Calculated properties

Calculations on W_Al at the 60° 1/2⟨110⟩ dislocation in Al (aluminum) (No. 225) (Burgers vector b = 1/2⟨110⟩, ξ = ⟨110⟩, glide on (111), linear defect density of 1 per 8.5 Å) with DFT (PBEsol) yield a W nearest-neighbour distance at the dislocation core of 2.67 Å, a Löwdin Q(W), core site of 0.05 e, a distance from the dislocation core center to the most stable site of 1.0 Å and an excess Voronoi cell volume at its preferred segregation site in the solute-free core of -1.8 %.
Calculations on W_Ge at the 90° Shockley partial in Ge (germanium) (No. 227) (Burgers vector 1/6⟨112⟩, line along ⟨110⟩, glide plane (111), core structure: glide set, with the double-period reconstruction, one defect per 16.1 Å of line) with r2SCAN meta-GGA yield a dNN(W), bulk, q = 0 of 2.48 Å, a net charge on the tungsten atom from Löwdin population analysis, for the bulk defect with total charge 0 of 0.54 e, a Hirshfeld moment on the W atom in the bulk crystal (q = 0) of 1.58 μ_B and a relaxation volume in the bulk, charge state 0 of 4.4 Å3.
Calculations on a-SiOₓ with x = 1.5 and one extra W atom (net charge 0, mean of per-cell minimum-energy sites) with r2SCAN meta-GGA (remark: this method missed its lab check; the glass is a bond-switching model) yield a distance between W and the closest atom of 2.08 Å.
With r2SCAN meta-GGA, we obtain for an W atom inserted into amorphous Ta3N5 (net charge +3, mean of per-cell minimum-energy sites) (remark: this method missed its lab check; a learned potential made the glass; charge or spin leaves the guest in some cells; an electronic state is unsure) a distance between W and the closest atom of 1.88 Å.